First-principles data

RuRhGaSi [F-43m]
functional: r2SCAN
volume-specific absorption cross-section σ$_{abs}$/V of a small sphere in H₂O (400–700 nm): 13 μm²/μm³
volume-specific absorption cross-section σ$_{abs}$/V of a small sphere in H₂O (700–1350 nm): 6.3 μm²/μm³

GaSnSe$_{3}$ [Cmc2$_{1}$]
functional: r²SCAN+rVV10
volume-specific absorption cross-section σ$_{abs}$/V of a small sphere in H₂O (400–700 nm): 7.3 μm²/μm³
volume-specific absorption cross-section σ$_{abs}$/V of a small sphere in H₂O (700–1350 nm): 1.8 μm²/μm³

BaAuZn11 [C2/m]
functional: r2SCAN
volume-specific absorption cross-section σ$_{abs}$/V of a small sphere in H₂O (400–700 nm): 10 μm²/μm³
volume-specific absorption cross-section σ$_{abs}$/V of a small sphere in H₂O (700–1350 nm): 2.6 μm²/μm³

BaAu$_{6}$Sb$_{4}$ [P-6]
functional: r2SCAN
volume-specific absorption cross-section σ$_{abs}$/V of a small sphere in H₂O (400–700 nm): 15 μm²/μm³
volume-specific absorption cross-section σ$_{abs}$/V of a small sphere in H₂O (700–1350 nm): 4.7 μm²/μm³

Ag$_{6}$Au$_{2}$Al [C2/m]
functional: r2SCAN
volume-specific absorption cross-section σ$_{abs}$/V of a small sphere in H₂O (400–700 nm): 26 μm²/μm³
volume-specific absorption cross-section σ$_{abs}$/V of a small sphere in H₂O (700–1350 nm): 2.2 μm²/μm³

FeNi$_{3}$ [Pmmn]
functional: r2SCAN
volume-specific absorption cross-section σ$_{abs}$/V of a small sphere in H₂O (400–700 nm): 11 μm²/μm³
volume-specific absorption cross-section σ$_{abs}$/V of a small sphere in H₂O (700–1350 nm): 4.0 μm²/μm³

Cu$_{3}$Ag [Pmmm]
functional: r2SCAN
volume-specific absorption cross-section σ$_{abs}$/V of a small sphere in H₂O (400–700 nm): 30 μm²/μm³
volume-specific absorption cross-section σ$_{abs}$/V of a small sphere in H₂O (700–1350 nm): 0.95 μm²/μm³

Sr2Mg5Zn5 [Pmmm]
functional: r2SCAN
volume-specific absorption cross-section σ$_{abs}$/V of a small sphere in H₂O (400–700 nm): 16 μm²/μm³
volume-specific absorption cross-section σ$_{abs}$/V of a small sphere in H₂O (700–1350 nm): 4.5 μm²/μm³

Sc2MnAl [P4/mmm]
functional: r2SCAN
volume-specific absorption cross-section σ$_{abs}$/V of a small sphere in H₂O (400–700 nm): 18 μm²/μm³
volume-specific absorption cross-section σ$_{abs}$/V of a small sphere in H₂O (700–1350 nm): 7.5 μm²/μm³

Mg$_{3}$Ag$_{5}$ [P4/mmm]
functional: r2SCAN
volume-specific absorption cross-section σ$_{abs}$/V of a small sphere in H₂O (400–700 nm): 22 μm²/μm³
volume-specific absorption cross-section σ$_{abs}$/V of a small sphere in H₂O (700–1350 nm): 1.2 μm²/μm³

SrPtAuGa$_{2}$ [P4/nmm]
functional: r2SCAN
volume-specific absorption cross-section σ$_{abs}$/V of a small sphere in H₂O (400–700 nm): 25 μm²/μm³
volume-specific absorption cross-section σ$_{abs}$/V of a small sphere in H₂O (700–1350 nm): 4.5 μm²/μm³

Sr$_{3}$Pd$_{2}$Ge$_{4}$ [C2/m]
functional: r2SCAN
volume-specific absorption cross-section σ$_{abs}$/V of a small sphere in H₂O (400–700 nm): 17 μm²/μm³
volume-specific absorption cross-section σ$_{abs}$/V of a small sphere in H₂O (700–1350 nm): 7.3 μm²/μm³

MgIrCuIn [F-43m]
functional: r2SCAN
volume-specific absorption cross-section σ$_{abs}$/V of a small sphere in H₂O (400–700 nm): 24 μm²/μm³
volume-specific absorption cross-section σ$_{abs}$/V of a small sphere in H₂O (700–1350 nm): 4.2 μm²/μm³

HfNb [P4/nmm]
functional: r2SCAN
volume-specific absorption cross-section σ$_{abs}$/V of a small sphere in H₂O (400–700 nm): 17 μm²/μm³
volume-specific absorption cross-section σ$_{abs}$/V of a small sphere in H₂O (700–1350 nm): 4.1 μm²/μm³

LaPd$_{2}$In$_{3}$ [P6/mmm]
functional: r2SCAN
volume-specific absorption cross-section σ$_{abs}$/V of a small sphere in H₂O (400–700 nm): 21 μm²/μm³
volume-specific absorption cross-section σ$_{abs}$/V of a small sphere in H₂O (700–1350 nm): 7.1 μm²/μm³

Y$_{2}$Pd$_{3}$AgGa$_{4}$ [P-4m2]
functional: r2SCAN
volume-specific absorption cross-section σ$_{abs}$/V of a small sphere in H₂O (400–700 nm): 30 μm²/μm³
volume-specific absorption cross-section σ$_{abs}$/V of a small sphere in H₂O (700–1350 nm): 4.2 μm²/μm³

MoGaB [Cmcm]
functional: r2SCAN
volume-specific absorption cross-section σ$_{abs}$/V of a small sphere in H₂O (400–700 nm): 6.4 μm²/μm³
volume-specific absorption cross-section σ$_{abs}$/V of a small sphere in H₂O (700–1350 nm): 4.8 μm²/μm³

ScIr2Ga7 [I4/mmm]
functional: r2SCAN
volume-specific absorption cross-section σ$_{abs}$/V of a small sphere in H₂O (400–700 nm): 17 μm²/μm³
volume-specific absorption cross-section σ$_{abs}$/V of a small sphere in H₂O (700–1350 nm): 6.0 μm²/μm³

tetragonal Mn2Sb [P4/nmm]
functional: r2SCAN
volume-specific absorption cross-section σ$_{abs}$/V of a small sphere in H₂O (400–700 nm): 14 μm²/μm³
volume-specific absorption cross-section σ$_{abs}$/V of a small sphere in H₂O (700–1350 nm): 4.6 μm²/μm³

Ca5GeSi2 [I4/mcm]
functional: r2SCAN
volume-specific absorption cross-section σ$_{abs}$/V of a small sphere in H₂O (400–700 nm): 13 μm²/μm³
volume-specific absorption cross-section σ$_{abs}$/V of a small sphere in H₂O (700–1350 nm): 2.9 μm²/μm³

neodymium monosulfide (NdS) [Fm-3m]
functional: r2SCAN
volume-specific absorption cross-section σ$_{abs}$/V of a small sphere in H₂O (400–700 nm): 64 μm²/μm³
volume-specific absorption cross-section σ$_{abs}$/V of a small sphere in H₂O (700–1350 nm): 2.1 μm²/μm³

Y$_{2}$FeRh$_{2}$Ir$_{2}$B$_{4}$ [Fmmm]
functional: r2SCAN
volume-specific absorption cross-section σ$_{abs}$/V of a small sphere in H₂O (400–700 nm): 13 μm²/μm³
volume-specific absorption cross-section σ$_{abs}$/V of a small sphere in H₂O (700–1350 nm): 3.8 μm²/μm³

Ba3Au2In4 [C2/m]
functional: r2SCAN
volume-specific absorption cross-section σ$_{abs}$/V of a small sphere in H₂O (400–700 nm): 21 μm²/μm³
volume-specific absorption cross-section σ$_{abs}$/V of a small sphere in H₂O (700–1350 nm): 5.4 μm²/μm³

SrCu [P6$_{3}$/mmc]
functional: r²SCAN+rVV10
volume-specific absorption cross-section σ$_{abs}$/V of a small sphere in H₂O (400–700 nm): 44 μm²/μm³
volume-specific absorption cross-section σ$_{abs}$/V of a small sphere in H₂O (700–1350 nm): 7.6 μm²/μm³

La$_{6}$GeAs$_{2}$Se$_{3}$ [C2/m]
functional: r²SCAN+rVV10
volume-specific absorption cross-section σ$_{abs}$/V of a small sphere in H₂O (400–700 nm): 11 μm²/μm³
volume-specific absorption cross-section σ$_{abs}$/V of a small sphere in H₂O (700–1350 nm): 13 μm²/μm³

ordered ScHf$_{0.5}$Zr$_{0.5}$P$_{2}$ [P2/m]
functional: r2SCAN
volume-specific absorption cross-section σ$_{abs}$/V of a small sphere in H₂O (400–700 nm): 14 μm²/μm³
volume-specific absorption cross-section σ$_{abs}$/V of a small sphere in H₂O (700–1350 nm): 13 μm²/μm³

Ti3Mn2In [P4/mmm]
functional: r2SCAN
volume-specific absorption cross-section σ$_{abs}$/V of a small sphere in H₂O (400–700 nm): 7.9 μm²/μm³
volume-specific absorption cross-section σ$_{abs}$/V of a small sphere in H₂O (700–1350 nm): 2.8 μm²/μm³

Ti$_{2}$Pd$_{3}$Pt [Cmmm]
functional: r2SCAN
volume-specific absorption cross-section σ$_{abs}$/V of a small sphere in H₂O (400–700 nm): 9.5 μm²/μm³
volume-specific absorption cross-section σ$_{abs}$/V of a small sphere in H₂O (700–1350 nm): 3.8 μm²/μm³

Sr5Pd2Au [I4/mcm]
functional: r2SCAN
volume-specific absorption cross-section σ$_{abs}$/V of a small sphere in H₂O (400–700 nm): 36 μm²/μm³
volume-specific absorption cross-section σ$_{abs}$/V of a small sphere in H₂O (700–1350 nm): 7.5 μm²/μm³

CaBi$_{2}$ [Cmcm]
functional: r²SCAN+rVV10
volume-specific absorption cross-section σ$_{abs}$/V of a small sphere in H₂O (400–700 nm): 18 μm²/μm³
volume-specific absorption cross-section σ$_{abs}$/V of a small sphere in H₂O (700–1350 nm): 4.4 μm²/μm³

Pt$_{2}$CuGa$_{3}$ [R-3c]
functional: r2SCAN
volume-specific absorption cross-section σ$_{abs}$/V of a small sphere in H₂O (400–700 nm): 18 μm²/μm³
volume-specific absorption cross-section σ$_{abs}$/V of a small sphere in H₂O (700–1350 nm): 5.1 μm²/μm³

InZrS$_{2}$ [R-3m]
functional: r²SCAN+rVV10
volume-specific absorption cross-section σ$_{abs}$/V of a small sphere in H₂O (400–700 nm): 27 μm²/μm³
volume-specific absorption cross-section σ$_{abs}$/V of a small sphere in H₂O (700–1350 nm): 6.9 μm²/μm³